First-principles data

r2SCAN on r2SCAN+rVV10 geometries run on a-SiO2 (4.1 Si-CH3/nm²), C atom (in C5H10O2; bonded to 2 O and C, and to C of the surface) of reacted tBuCOOH (turned into C6H13O2 (with CH3 from the slab, on Si)), adsorption density 0.69 nm⁻² (remark: one small patch, and a learned potential made the glass; other products may be lower) finished: ground-state partial charge on C from Bader analysis = 1.01 e, Bader charge of C with the core hole (hole charge included) = -0.03 e, increase in the adsorbate's Bader electron population with the core hole (an overestimate of the charge transfer) = 0.61